First-principles data

We ran r2SCAN meta-GGA on tetragonal SrCoSn3 (I4mm) and found that its heat of formation is -0.30 eV/atom.

We ran r2SCAN meta-GGA on B2 FeCo and found that its heat of formation is -0.22 eV/atom.

We ran r2SCAN meta-GGA on cubic Ca3AlN (Pm-3m) and found that its heat of formation is -0.59 eV/atom.

When orthorhombic Li3Au3GeBi2 (Imm2) is calculated with r2SCAN meta-GGA, the heat of formation is -0.35 eV/atom.

When rhombohedral beta-copper(I) thiocyanate is calculated with r2SCAN meta-GGA, the heat of formation is 0.14 eV/atom.

When orthorhombic La2ZnGe6 (Amm2) is calculated with r2SCAN meta-GGA, the heat of formation is -0.43 eV/atom.

We ran r2SCAN+rVV10 on orthorhombic Rb6Zn2Te7 (Cmmm) and found that its heat of formation is -0.91 eV/atom.

When tetragonal SrPd2Al2 (I4/mmm) is calculated with DFT (PBEsol), the heat of formation is -0.69 eV/atom.

When triclinic MgVO2(PO4) (P1) is calculated with r2SCAN meta-GGA, the heat of formation is -2.56 eV/atom.

We ran r2SCAN meta-GGA on tetragonal SmBiV2O8 (I-4) and found that its heat of formation is -2.69 eV/atom.

When monoclinic CsBrF2 (C2/m) is calculated with r2SCAN+rVV10, the heat of formation is -1.94 eV/atom.

When orthorhombic Be2ThTe2Se2 (Cccm) is calculated with r2SCAN meta-GGA, the heat of formation is -1.01 eV/atom.

We ran r2SCAN+rVV10 on tetragonal HgZnBe2Te4 (I-4) and found that its heat of formation is -0.39 eV/atom.

When trigonal Nb2SiI2 (P-3m1) is calculated with r2SCAN+rVV10, the heat of formation is -0.42 eV/atom.

We ran r2SCAN meta-GGA on orthorhombic MoTcRh2 (Pmm2) and found that its heat of formation is -0.22 eV/atom.

We ran r2SCAN meta-GGA on Li4ScAl3 (Im-3m) and found that its heat of formation is -0.05 eV/atom.

We ran r2SCAN+rVV10 on tetragonal CaMoTeO6 (P-42_1m) and found that its heat of formation is -2.17 eV/atom.

We ran r2SCAN+rVV10 on tetragonal GaNbTe (P4/nmm) and found that its heat of formation is -0.41 eV/atom.

We ran r2SCAN+rVV10 on PbPtF8 (P-1) and found that its heat of formation is -1.78 eV/atom.

We ran DFT (PBE) on tetragonal YTe5 (P4/nmm) and found that its heat of formation is -0.58 eV/atom.

When hexagonal PdBe4Zn (P6_3mc) is calculated with r2SCAN meta-GGA, the heat of formation is -0.30 eV/atom.

When rhombohedral HgMnBr4 (R-3m) is calculated with r2SCAN+U+rVV10, the heat of formation is -0.89 eV/atom.

When tetragonal LaLu5Pd4 (P4/mmm) is calculated with r2SCAN meta-GGA, the heat of formation is -0.74 eV/atom.

We ran r2SCAN meta-GGA on cubic AgSe2 (Pa-3) and found that its heat of formation is -0.09 eV/atom.

When monoclinic Mn2ZnAs2 (P2/m) is calculated with r2SCAN meta-GGA, the heat of formation is -0.31 eV/atom.

When tetragonal Mg2PdIn2 (P4mm) is calculated with r2SCAN+rVV10, the heat of formation is -0.34 eV/atom.

When orthorhombic BaSn2Ge4 (Cmcm) is calculated with r2SCAN+rVV10, the heat of formation is -0.24 eV/atom.

We ran r2SCAN+rVV10 on tetragonal TlS (I4/mcm) and found that its heat of formation is -0.33 eV/atom. Measurements on it find a formation enthalpy of -52.72 kJ/mol (298 K).

We ran r2SCAN+rVV10 on SnIr2Se2S (Pm) and found that its heat of formation is -0.46 eV/atom.

We ran vdW-DF-cx on RbAuS (Cmcm) and found that its heat of formation is -0.76 eV/atom.

When monoclinic RbGaSn2O6 (C2/m) is calculated with r2SCAN+rVV10, the heat of formation is -1.98 eV/atom.

When monoclinic indium disilicate (In2Si2O7) (C2/m) is calculated with r2SCAN meta-GGA, the heat of formation is -2.51 eV/atom.